First-principles data

Formula & Symmetry & System & Theory & Remark & Result \\
\hline
tricopper arsenide (Cu$_{3}$As) & P6$_{3}$22, #182 & - & DFT-HSE06 & - & mean density of states in a window of roughly ±0.2 eV centred on E$_{F}$ 0.308 states/eV per atom \\
NbO2 & R3m & - & rVV10 & - & mean density of states in a window of roughly ±0.2 eV centred on E$_{F}$ 0.824 states/eV per atom; mean carrier speed at the Fermi energy 2.096 10⁵ m/s \\
Ga$_{3}$InP$_{3}$Sb & R3m, #160 & - & DFT-HSE06 & - & mean density of states in a window of roughly ±0.2 eV centred on E$_{F}$ 0.062 states/eV per atom \\
Ir$_{3}$Ru & Cmmm, #65 & - & r2SCAN+SOC & - & mean density of states in a window of roughly ±0.2 eV centred on E$_{F}$ 0.863 states/eV per atom; mean carrier speed at the Fermi energy 6.599 10⁵ m/s \\
Cu$_{6}$PtZn & P4/mmm, #123 & - & DFT-r2SCAN & - & mean density of states in a window of roughly ±0.2 eV centred on E$_{F}$ 0.280 states/eV per atom \\
AuInPdTi & F$\bar{4}$3m, #216 & - & DFT-HSE06 & - & mean density of states in a window of roughly ±0.2 eV centred on E$_{F}$ 0.419 states/eV per atom; mean carrier speed at the Fermi energy 5.734 10⁵ m/s \\
Ni$_{2}$Si$_{2}$Sr & I4/mmm, #139 & biaxial ε$_{∥}$ = -2.4%, (001) plane & DFT-PBEsol & - & mean density of states in a window of roughly ±0.2 eV centred on E$_{F}$ 0.601 states/eV per atom; strain energy 10.54 meV atom⁻¹; average in-plane stress (tensile positive) -4.292 GPa \\
A15 SnTa$_{3}$ & - & biaxial ε$_{∥}$ = -2.4%, (001) plane & DFT-r2SCAN & - & mean density of states in a window of roughly ±0.2 eV centred on E$_{F}$ 0.961 states/eV per atom; strain energy 22.89 meV atom⁻¹; average in-plane stress (tensile positive) -9.206 GPa \\
Mg6InAl & Amm2 & - & OFR2 & doubtful & mean density of states in a window of roughly ±0.2 eV centred on E$_{F}$ 0.476 states/eV per atom \\
CdCu$_{4}$Sc & F$\bar{4}$3m, #216 & in the ScCu$_{4}$In lattice & DFT-r2SCAN & - & mean density of states in a window of roughly ±0.2 eV centred on E$_{F}$ 0.477 states/eV per atom \\
BiCdP & C2, #5 & - & DFT-PBEsol & - & mean density of states in a window of roughly ±0.2 eV centred on E$_{F}$ 0.055 states/eV per atom; G$_{Hill}$ 14.13 GPa; E$_{Hill}$ 36.97 GPa; Poisson's ratio from the Hill-averaged bulk and shear moduli 0.308; longitudinal wave velocity of the polycrystalline aggregate 2.648 km/s; polycrystalline transverse sound velocity 1.395 km/s \\
TiW$_{3}$ & Pmm2, #25 & - & DFT-PBEsol & doubtful & mean density of states in a window of roughly ±0.2 eV centred on E$_{F}$ 0.883 states/eV per atom \\
CGaZr$_{2}$ MAX phase & - & - & r2SCAN+SOC & - & mean density of states in a window of roughly ±0.2 eV centred on E$_{F}$ 0.320 states/eV per atom \\
Ag$_{3}$Al$_{4}$Ni & P4/mmm, #123 & - & DFT-HSE06 & - & mean density of states in a window of roughly ±0.2 eV centred on E$_{F}$ 0.239 states/eV per atom \\
Ti2Pd3 & C2/m & - & DFT-PBEsol & - & mean density of states in a window of roughly ±0.2 eV centred on E$_{F}$ 1.035 states/eV per atom \\
Mg3CuZn2 & P4/mmm & - & DFT (LDA) & - & mean density of states in a window of roughly ±0.2 eV centred on E$_{F}$ 0.309 states/eV per atom \\
Mo$_{2}$NiRu & P4/mmm, #123 & - & revTPSS & - & mean density of states in a window of roughly ±0.2 eV centred on E$_{F}$ 0.623 states/eV per atom; mean carrier speed at the Fermi energy 5.152 10⁵ m/s \\
BaBiMoO$_{6}$ & P312, #149 & in the BaMoSbO$_{6}$ lattice & PBEsol+U+SOC & - & mean density of states in a window of roughly ±0.2 eV centred on E$_{F}$ 0.303 states/eV per atom \\
CGa$_{2}$Ti$_{6}$ & Fm$\bar{3}$m, #225 & - & DFT-r2SCAN & - & mean density of states in a window of roughly ±0.2 eV centred on E$_{F}$ 1.016 states/eV per atom; DOS spin polarization near E$_{F}$ -22.82 %; maximum atom-resolved spin moment 0.366 μ_B \\
C$_{2}$PSiW$_{4}$ & P$\bar{6}$m2, #187 & - & DFT-HSE06 & - & mean density of states in a window of roughly ±0.2 eV centred on E$_{F}$ 0.431 states/eV per atom \\
hexagonal tungsten carbide & P$\bar{6}$m2, #187 & +4.5% shear deformation between [0001] and [11$\bar{2}$0] & SCAN & - & mean density of states in a window of roughly ±0.2 eV centred on E$_{F}$ 0.141 states/eV per atom; strain energy 21.61 meV atom⁻¹; τ 14.83 GPa \\
AlCaGa$_{3}$ & I4mm, #107 & 2 GPa & r2SCAN+D4 & - & mean density of states in a window of roughly ±0.2 eV centred on E$_{F}$ 0.169 states/eV per atom \\
BiGeTe$_{2}$ & R$\bar{3}$m, #166 & - & vdW-DF & - & mean density of states in a window of roughly ±0.2 eV centred on E$_{F}$ 0.827 states/eV per atom; mean carrier speed at the Fermi energy 7.387 10⁵ m/s \\
GaSiTi & Cmcm, #63 & biaxial ε$_{∥}$ = -2.4%, (001) plane & DFT-HSE06 & - & mean density of states in a window of roughly ±0.2 eV centred on E$_{F}$ 0.329 states/eV per atom; strain energy 14.84 meV atom⁻¹; average in-plane stress (tensile positive) -6.992 GPa \\